Computed values

| formula | space group | functional | shear modulus of elasticity [GPa] | elastic modulus (E) [GPa] |
|---|---|---|---|---|
| MgTi3N | Pm-3m | r2SCAN meta-GGA | 86 | 216 |
| Na6BaSn2O6 | R-3 | r2SCAN meta-GGA | 20 | 53 |
| Tl2InGaTe4 | P42/mcm, #132 | r2SCAN+rVV10 | 16 | 41 |
| CuAgAsP3 | P21/c, #14 | r2SCAN+rVV10 | 39 | 102 |